1. (012) orthorhombic LaMgNi2 surface (space group #62), no spin: r²SCAN work function φ 2.60 eV
2. tetragonal BaAg2Ge2 (space group #139): LDA net magnetization 0.00 Bohr magnetons per atom
3. SrMg3Ag2 (space group P6/mmm): r2SCAN+rVV10 volume 23.8 Å³/atom
4. monoclinic Y4BBr5 (space group #12): r²SCAN elongation of the equilibrium crystal habit 2.88, flatness of the minimum-surface-energy crystal shape 1.594, percentage of total facet area from the dominant form in the equilibrium morphology 54 %, weighted surface energy of the Wulff shape 0.22 J m⁻², formation energy of a 5 nm nanoparticle -1.582 eV/atom, equilibrium crystal shape (ECS) sphericity Ψ 0.69
5. cubic Sc4Ir7Ge6 (space group #229): r²SCAN calculated density 12.05 g/cc, energy above the lowest-energy combination of other phases -109 meV per atom, atomisation energy per atom 6.18 eV/atom, total density of states (TDOS) at EF 0.38 per eV per atom
6. orthorhombic ScPtZn (space group #63): r2SCAN+rVV10 γ (most stable face and termination) 1.56 J m⁻², work function Φ for the most stable facet and termination 3.88 eV
7. rhombohedral Sb4Te2Se (space group #166): r2SCAN+rVV10 net magnetization 0.00 Bohr magnetons per atom
8. Ba2NF (space group R-3m): DD-r2SCANH with spin-orbit coupling calculated band gap 2.39 eV
9. ZrRu2 (space group P63/mmc): r²SCAN calculated density 9.93 g/cc, energy above the lowest-energy combination of other phases 80 meV per atom, atomisation energy per atom 6.49 eV/atom, total density of states (TDOS) at EF 0.96 per eV per atom
10. Ta2Te (space group P4/nmm): LDA ΔEf -0.23 eV/atom
11. hexagonal Ti2TaAlC2 (space group #194): r²SCAN bulk modulus B0 181 GPa
12. (001) tetragonal CrPd6Te2 surface (space group #107): r²SCAN (remark: on the Pd side of (001), next to Pd) r2SCAN H2S* dissociation barrier 0.84 eV, dissociative adsorption barrier of gas-phase H2S (r2SCAN) 0.43 eV, r2SCAN dissociative adsorption energy of H2S (adjacent fragments) 0.34 eV, ETS(H2S dissociation, r²SCAN) 0.432 eV
13. triclinic Mg4Ti5OsO16 (space group #1): r²SCAN bulk modulus B0 139 GPa
14. (110) zinc blende gallium bismuthide surface: RPBE (remark: relaxed again to a volume 9% larger than its try's) Ead of H using RPBE 0.69 eV
15. tetragonal Cu2GaAlTe4 (space group #82), Zn_Al defect: the study of a defect in HSE06 (with r2SCAN+rVV10's lattice and size correction) HSE06 defect acceptor level above the VBM 0.19 eV, HSE06-calculated depth ΔE of the deepest defect level from the closer of Ec and Ev 0.19 eV
16. Hf7WO16 (space group P1): r²SCAN bulk modulus B0 235 GPa
17. La3GaTe2 (space group Fddd): r2SCAN+rVV10 volume 33.2 Å³/atom
18. (110) cubic MgHfIr2 surface (space group #225): r²SCAN work function φ 4.44 eV
19. tetragonal Sc2Ni3P4 (space group #115): r²SCAN calculated density 5.18 g/cc, energy above the lowest-energy combination of other phases 11 meV per atom, atomisation energy per atom 4.99 eV/atom, total density of states (TDOS) at EF 0.31 per eV per atom
20. (301) tetragonal TiVC surface (space group #122): r²SCAN surface energy per unit area 2.99 J m⁻²
21. monoclinic NaSbI4 (space group #12): r2SCAN+rVV10 bulk modulus B0 13 GPa
22. BaMg5Ga2 (space group Immm), (010) surface: r²SCAN surface energy per unit area 0.73 J m⁻²
23. (10-2) triclinic LiSiF5 surface (space group #2): r2SCAN+rVV10 surface energy per unit area 0.50 J m⁻²
24. Ge2IrSi21O48 (space group C2): HSE06 calculated band gap 2.57 eV
25. Ga4TiO8 (space group C2/m), (20-1) surface: band alignment (HSE06, as a correction to r2SCAN) HSE06 electron injection barrier from cubic SiC -1.25 eV, hole barrier height Φh from cubic-phase SiC (HSE06) 3.29 eV, minimum band offset relative to cubic SiC at the most stable surface (HSE06) -1.25 eV
26. orthorhombic CdAlSbSe (space group #29): HSE06 calculated min. direct gap 1.78 eV, calculated band gap including spin-orbit coupling 1.60 eV
27. cubic Zr63Cu (space group #229): r²SCAN ΔEf 0.10 eV/atom
28. microcline (KAlSi3O8): r²SCAN ΔEf -3.05 eV/atom [experiment: formation enthalpy = -946.3 kcal/mol (microcline, 298 K)]
29. BaInBi (space group Pnma): r2SCAN+rVV10 bulk modulus B0 32 GPa
30. (111) cubic Sc3TlN surface (space group #221): r²SCAN surface energy per unit area 1.75 J m⁻²
31. orthorhombic LaPtSi2 (space group #63): r²SCAN mean formation energy of a set of vacancies 1.80 eV
32. orthorhombic Rb2Pb2Te3 (space group #62): HSE06 calculated min. direct gap 1.65 eV